Calculated properties

crystal  system  method  remark  result
amorphous Ga-Zn oxide (Ga:Zn = 1:1)  O atom (neighbours Ga at 1.86 Å (which has 4 O), Ga at 1.93 Å (4 O), Ga at 1.97 Å (4 O); 1.86 Å from the defect) at an O vacancy (charge +2; the missing O was bonded to 2 Ga and 1 Zn; nearest metals Ga at 2.0 Å, Ga at 2.4 Å, Zn at 2.7 Å, Ga at 3.5 Å and Ga at 3.7 Å), 1 eV broadening, energy scale calibrated to ZnO's measured peak  r²SCAN with a full core hole  such values missed their lab check; a learned potential made the glass  onset of the O K-edge absorption (where the cross-section reaches 0.25 Mb) 532.38 eV; centroid of the O K-edge absorption (over 528 to 548 eV) 538.68 eV; peak energy of the O K-edge absorption (1st of 3 peaks) 533.4 eV; peak energy of the O K-edge absorption (2nd of 3 peaks) 538.5 eV; peak energy of the O K-edge absorption (3rd of 3 peaks) 544.5 eV
HI adsorbed on a Ru(0001) slab already carrying 1.9 chd per nm²  1.59 nm² cell, chd: 1,3-cyclohexadiene  r²SCAN+rVV10//rev-vdW-DF2  the same calculation in rev-vdW-DF2 missed its lab check on clean surfaces; an adsorbed state may be short-lived; the clean surface's cell may differ in width  change in adsorption energy from the clean surface (positive if weaker) 0.07 eV
W on Hf's site near the interface of amorphous HfO2 on amorphous SiO2  0.3 Å into the amorphous HfO2 from interface 2, at a site bonded to 7 O  HSE06  one site in one model; this method missed its lab check; includes rebonding  vertical level above valence band of amorphous HfO2 (charge 0 to -1) 5.87 eV; relaxation energy after the vertical transition (charge 0 to -1) 1.80 eV; vertical level above valence band of amorphous HfO2 (charge -1 to 0) 2.44 eV; relaxation energy after the vertical transition (charge -1 to 0) 1.63 eV; mass-weighted displacement ΔQ between the charge states (0/-1) 19.8 amu^½ Å
(Sr, Zr)-codoped GaN in the rocksalt structure (4.17% and 4.17% of cation sites, respectively)  unstressed, disorder represented by a single Ga$_{44}$Sr$_2$Zr$_2$N$_{48}$ quasirandom cell  HSE06 on r²SCAN+rVV10 geometries  not checked against measurements  highest filled level relative to the wurtzite phase's (aligned at the anions) 0.05 eV; lowest empty level relative to the wurtzite phase's (aligned at the anions) -1.04 eV